First-principles data

N vacancy near the interface of Si<sub>3</sub>N<sub>4</sub> deposited on the polar faces of Al<sub>0.25</sub>Ga<sub>0.75</sub>N, 5.8 Å into the Al0.25Ga0.75N from interface 2, the N face, (000-1), of Al0.25Ga0.75N against Si3N4, at a site bonded to 2 Al + 2 Ga / HSE06 (remark: one site in one model; this method missed its lab check) / vertical level above valence band of Al0.25Ga0.75N (charge +3 to +2): 1.90 eV / relaxation energy after the vertical transition (charge +3 to +2): 1.03 eV / mass-weighted displacement ΔQ between the charge states (+3/+2): 3.6 amu^½ Å
an O vacancy near the interface of Al2O3 on Al0.25Ga0.75N(0001), 1.1 Å into the amorphous Al2O3 from interface 1, the Ga face, (0001), of Al0.25Ga0.75N against Al2O3, at a site bonded to 2 Al + 1 Ga / HSE06 (remark: one site in one model; a metastable level; this method missed its lab check; includes rebonding) / vertical level above valence band of Al0.25Ga0.75N (charge +1 to 0): 3.79 eV / relaxation energy after the vertical transition (charge +1 to 0): 1.20 eV / vertical level above valence band of Al0.25Ga0.75N (charge 0 to +1): 1.21 eV / relaxation energy after the vertical transition (charge 0 to +1): 1.39 eV / mass-weighted displacement ΔQ between the charge states (+1/0): 4.3 amu^½ Å